{"formula": "RbZnP", "sg": "P63/mmc", "case": "(11-20) surface, 10.1 Å film", "xc": "HSE06", "γ_surf [J m⁻²]": 0.4}
{"formula": "(10-10) β-TeO3 surface", "case": "film 4.3 angstroms in thickness", "xc": "HISS", "remark": "doubtful: it includes the strain energy of another functional's geometry", "γ_surf [J m⁻²]": 0.9}
{"formula": "(1 0 0) ordered In0.8Al0.2As0.4Sb0.6 surface", "sg": "Imm2", "case": "film 8.9 angstroms in thickness", "xc": "PBEsol", "γ_surf [J m⁻²]": 0.5}
{"formula": "(0 0 1) AuAl surface", "sg": "P4/nmm", "case": "film 5.3 angstroms in thickness", "xc": "PET-MAD-S 1.6 (machine-learned potential)", "γ_surf [J m⁻²]": 0.7}
{"formula": "(0 1 0) CoCuInBi surface", "sg": "Pmc2_1", "case": "film 16.4 angstroms in thickness", "xc": "BEEF-vdW", "remark": "doubtful: it includes the strain energy of another functional's geometry", "γ_surf [J m⁻²]": 0.4}
{"formula": "(1 1 0) W3Mo2Ni surface", "sg": "Amm2", "case": "film 7.8 angstroms in thickness", "xc": "r²SCAN", "γ_surf [J m⁻²]": 3.2}
{"formula": "(0 1 0) Cd2ZnS3 surface", "sg": "Pmn2_1", "case": "film 12.1 angstroms in thickness", "xc": "Stillinger-Weber (force field)", "γ_surf [J m⁻²]": 1.0}
{"formula": "Ti2Ni2AlBi", "sg": "I-42d", "case": "(110) surface, 8.3 Å film", "xc": "SOGGA", "γ_surf [J m⁻²]": 2.0}
{"formula": "(1 0 0) rutile CrO2 surface", "sg": "P4_2/mnm", "case": "film 6.6 angstroms in thickness", "xc": "PBEsol", "γ_surf [J m⁻²]": 1.2}
{"formula": "(0 1 0) ordered Ga1.5Al0.5NAs surface", "sg": "Cm", "case": "film 8.9 angstroms in thickness", "xc": "r²SCAN", "γ_surf [J m⁻²]": 0.0}
{"formula": "(1 0 0) CaIrSn surface", "sg": "P4/nmm", "case": "film 6.6 angstroms in thickness", "xc": "MACE-MPA-0 (machine-learned potential)", "γ_surf [J m⁻²]": 0.8}
{"formula": "HfCoSi", "sg": "P4/nmm", "case": "(100) surface, 11.1 Å film", "xc": "LDA", "remark": "doubtful: it includes the strain energy of another functional's geometry", "γ_surf [J m⁻²]": 2.8}
{"formula": "Ta2Co3Sn", "sg": "P63/mmc", "case": "(10-10) surface, 4.3 Å film", "xc": "r2SCAN+rVV10", "γ_surf [J m⁻²]": 3.3}
{"formula": "(11-20) MgO surface", "sg": "P6_3mc", "case": "film 6.5 angstroms in thickness", "xc": "SCAN", "remark": "doubtful: it includes the strain energy of another functional's geometry", "γ_surf [J m⁻²]": 1.6, "observed": "MgO (Fm-3m): mean surface energy 1.04 J/m² (total surface energy, extrapolated to 0 K, heat of solution)"}
{"formula": "(1 1 0) Ca2LaY surface", "sg": "P4mm", "case": "film 10.5 angstroms in thickness", "xc": "r²SCAN", "γ_surf [J m⁻²]": 0.7}
{"formula": "(11-20) Mn2AuN surface", "sg": "R-3m", "case": "film 5.7 angstroms in thickness", "xc": "HSE06", "remark": "doubtful: it includes the strain energy of another functional's geometry", "γ_surf [J m⁻²]": 1.1}